{"compound": "BiGaTe3", "space_group": "C2/m", "method": "MACE-MPA-0 (machine-learned potential)", "bulk modulus B0 [GPa]": 32}
{"compound": "monoclinic Al3In3Sb2P2As2", "space_group": "Cm, no. 8", "method": "MACE-MPA-0+D3(BJ) (machine-learned potential)", "bulk modulus B0 [GPa]": 67}